the Zr8Sn (110) surface (I4/mmm, #139) (13.6 Å thick) was studied in r2SCAN, where its surface energy per unit area equals 1.78 J m-2. Within optB88-vdW, the Mg6Pd2Cu (11-20) surface (P-3m1, #164) (6.9 Å thick) (remark: doubtful: it includes the strain energy of another functional's geometry) is found to have a surface energy per unit area of 0.90 J m-2. the Ti4Rh5Al (101) surface (P4/mmm, #123) (11.5 Å thick) was studied in r2SCAN, where its surface energy per unit area equals 2.37 J m-2. the MgCu2In (11-20) surface (P6_3/mmc, #194) (10.9 Å thick) was studied in r2SCAN, where its surface energy per unit area equals 1.15 J m-2. the Lu2Cu2In (100) surface (P4/mbm, #127) (10.9 Å thick) was studied in PBEsol, where its surface energy per unit area equals 1.53 J m-2. the Ga2AlAs3 (10-10) surface (P31m, #157) (18.0 Å thick) was studied in PBEsol, where its surface energy per unit area equals 0.69 J m-2. Within r2SCAN, the V5Mo3 (110) surface (P4/mmm, #123) (6.4 Å thick) is found to have a surface energy per unit area of 2.84 J m-2. the Nb6CN2 (10-10) surface (P-31m, #162) (18.4 Å thick) was studied in r2SCAN, where its surface energy per unit area equals 2.81 J m-2. Within r2SCAN+D3(BJ)-ATM, the Sr2Pt2Pd2P3 (100) surface (I-4m2, #119) (4.2 Å thick) (remark: doubtful: it includes the strain energy of another functional's geometry) is found to have a surface energy per unit area of 1.38 J m-2. The (110) surface of LaUAs2 (P4/mmm) (5.9 Å film) was studied in PBEsol, where its surface energy per unit area equals 0.84 J m-2. Within HSE06, a (010) slab of zirconium ditelluride (ZrTe2) (C2/m, #12) (11.6 Å thick) (remark: doubtful: it includes the strain energy of another functional's geometry) is found to have a surface energy per unit area of 0.79 J m-2. Within HSEsol, the Pd2Au2AgCu2 (001) surface (C2/m, #12) (17.7 Å thick) (remark: doubtful: it includes the strain energy of another functional's geometry) is found to have a surface energy per unit area of 1.50 J m-2.